Calculated properties

Calculations on Pd1 Pt7 [Fm-3m] with r²SCAN (remark: the magnetic order is undecided) yield a magnetic moment of 0.20 μB per atom.